Calculated properties

In the lab, LiMgBi (F-43m) shows a band gap of 0.4 eV (antifluorite type). When half-Heusler LiMgBi (space group F-43m) is calculated with DFT-HSE06, the calculated least direct gap is 0.75 eV.

We ran DFT-r2SCAN on VHf4C3P2 (10-12) (space group P-3m1) and found that its work function is 4.06 eV.

We ran DFT-r2SCAN on MoAlSiO5 (space group Pmc2_1) and found that its largest atomic moment is 1.24 μB, its magnetisation is 0.00 T and its lead of parallel spins over the best other order is -335 meV per magnetic atom.

When ilmenite-type magnesium metastannate (space group R-3) is calculated with DFT-HSE06, the energy of formation is -2.13 eV per atom.